Q: What does ωB97M-V/SMD//B3LYP-D4 give for OH⁻-induced Si–H bond rupture in Si(SiH3)3-H (a molecular model of silicon) in aqueous media (extra explicit waters: 2, etchant: 1 M, mechanism: associative, path: alternative to the lowest found) (remark: this method missed its lab check)?
A: The Gibbs energy of activation at 25 °C taken as the largest increase from the reactants or any preceding minimum is 72.4 kJ mol⁻¹.